Compound; Space group; Case; Functional; Surface energy γ [J/m^2]
V3C(21-31) slab; P6_322, No. 182; -; r²SCAN; 2.96
NaSbI4; P2/c; (11-1) surface; r2SCAN+rVV10; 0.20
Al13Fe3(11-20) slab; R3c, No. 161; no spin; r²SCAN; 1.51
BeCd3S4(110) slab; Pmn2_1, No. 31; -; r²SCAN; 0.44